Relaxed structures from a DFT study of these cases:
- the reaction C2H5O* → C2H4O + H* at a full inhibitor layer of ethanol (bound by EtOH → C2H5O* + ½ H2; 5.4 per nm²) on bare Co(0001)
- the reaction C2H5O* → C2H5* + O* at a full inhibitor layer of ethanol (bound by EtOH → C2H5O* + ½ H2; 5.4 per nm²) on bare Co(0001)

They can include metastable forms and reference structures, such as a clean host or a free molecule. Learned potentials proposed many of the starting structures, and made any amorphous part.

A slab (C14Co112H36O7, net moment 202.7 μB), relaxed in r2SCAN+rVV10 with the first 56 atoms held:
169
Lattice="13.0347 0 0 -6.5174 11.2884 0 0 0 27.5" pbc="T T F"
Co 3.724 0.537 6
Co 10.242 0.537 6
Co -0.466 1.344 6
Co 6.052 1.344 6
Co 1.862 2.15 6
Co 8.38 2.15 6
Co 4.19 2.957 6
Co 10.707 2.957 6
Co 0 3.763 6
Co 6.517 3.763 6
Co 2.328 4.569 6
Co 8.845 4.569 6
Co -1.862 5.375 6
Co 4.655 5.375 6
Co 0.465 6.182 6
Co 6.983 6.182 6
Co -3.724 6.988 6
Co 2.793 6.988 6
Co -1.397 7.794 6
Co 5.121 7.794 6
Co 0.931 8.601 6
Co 7.448 8.601 6
Co -3.259 9.407 6
Co 3.259 9.407 6
Co -0.931 10.213 6
Co 5.586 10.213 6
Co -5.121 11.02 6
Co 1.397 11.02 6
Co 5.121 0.269 8.001
Co 11.638 0.269 8.001
Co 0.931 1.075 8.001
Co 7.448 1.075 8.001
Co 3.259 1.881 8.001
Co 9.776 1.881 8.001
Co -0.931 2.688 8.001
Co 5.586 2.688 8.001
Co 1.397 3.494 8.001
Co 7.914 3.494 8.001
Co 3.724 4.3 8.001
Co 10.242 4.3 8.001
Co -0.465 5.107 8.001
Co 6.052 5.107 8.001
Co 1.862 5.913 8.001
Co 8.38 5.913 8.001
Co -2.328 6.719 8.001
Co 4.19 6.719 8.001
Co 0 7.526 8.001
Co 6.517 7.526 8.001
Co -4.19 8.332 8.001
Co 2.328 8.332 8.001
Co -1.862 9.138 8.001
Co 4.655 9.138 8.001
Co 0.466 9.945 8.001
Co 6.983 9.945 8.001
Co -3.724 10.751 8.001
Co 2.793 10.751 8.001
Co 3.721 0.569 10.016
Co -0.463 1.346 10.034
Co 0.019 3.783 10.037
Co 4.657 5.385 10.044
Co 0.447 6.209 10.029
Co -3.711 6.985 10.044
Co 2.814 6.997 10.042
Co 7.461 8.593 10.044
Co -3.229 9.423 10.028
Co -5.116 11.017 10.027
Co 1.406 11.031 10.041
Co 10.254 0.548 10.051
Co 6.076 1.353 10.05
Co 8.396 2.145 10.119
Co 1.866 2.165 10.082
Co 4.205 2.957 10.083
Co 10.715 2.964 10.055
Co 6.537 3.789 10.076
Co 2.344 4.569 10.072
Co 8.85 4.568 10.053
Co -1.856 5.381 10.055
Co 6.984 6.197 10.057
Co -1.394 7.806 10.113
Co 5.134 7.79 10.137
Co 0.951 8.606 10.07
Co 3.293 9.434 10.086
Co -0.914 10.214 10.071
Co 5.585 10.21 10.062
Co 5.061 0.292 11.912
Co 0.924 1.043 11.941
Co -0.862 2.696 11.923
Co 1.804 5.934 11.904
Co -4.126 8.37 11.927
Co -3.724 10.764 11.947
Co 11.696 0.256 12.013
Co 9.832 1.935 12.049
Co 5.623 2.714 11.994
Co 10.222 4.261 12.02
Co -0.419 5.112 12.026
Co 5.972 5.13 12.024
Co 8.386 5.896 11.976
Co -2.374 6.751 12.026
Co 0.034 7.563 12.048
Co 2.38 8.364 11.982
Co 7.011 9.947 11.987
Co 2.732 10.769 12.018
Co 7.385 1.064 12.08
Co 3.257 1.874 12.07
Co 1.398 3.512 12.066
Co 7.946 3.474 12.058
Co 3.732 4.297 12.079
Co 4.123 6.691 12.062
Co 6.585 7.6 12.092
Co 4.699 9.11 12.148
Co -1.861 9.171 12.104
Co 0.481 9.965 12.065
H 6.171 8.997 13.12
O 10.284 0.51 13.38
O -1.857 5.379 13.375
O 7.052 6.138 13.395
O 6.931 2.488 13.469
O 2.752 3.2 13.471
O 3.597 8.019 13.485
O -0.456 8.873 13.475
H 1.673 6.501 14.588
H 4.881 1.334 14.708
C 10.588 0.316 14.759
H 0.951 1.677 14.752
C 6.541 2.688 14.823
C -1.791 5.336 14.795
C 7.449 6.214 14.76
H 8.288 6.919 14.823
C 3.158 8.039 14.839
C 2.535 3.13 14.878
H -0.749 3.458 14.865
H 5.935 3.603 14.868
C -0.475 8.921 14.9
H 4.485 10.596 14.871
H 2.549 0.974 15.003
H 11.371 1.03 15.039
H 10.524 3.321 14.961
H 2.435 8.855 14.952
H -2.295 10.059 15.046
H 7.813 5.226 15.064
H -0.936 5.945 15.112
H 3.263 5.909 15.075
H -2.529 8.311 15.088
H 1.887 3.968 15.16
H -2.704 5.794 15.193
C 2.543 6.715 15.222
H 0.178 9.741 15.221
H 6.376 0.6 15.297
C 5.761 1.5 15.336
C 1.905 1.814 15.273
C -1.651 3.913 15.285
H 6.003 7.681 15.318
H -0.044 7.988 15.28
H 2.049 11.109 15.268
H 7.443 2.856 15.424
H 3.502 3.267 15.377
C -1.878 9.122 15.423
H 8.98 1.518 15.521
H 5.451 6.01 15.531
H 4.018 8.263 15.48
C 9.354 0.498 15.607
C 6.308 6.681 15.628
H 2.224 6.723 16.268
H 5.436 1.662 16.367
H 1.722 1.79 16.35
H -1.588 3.885 16.376
H -1.876 9.148 16.516
H 9.573 0.29 16.657
H 6.613 6.715 16.677
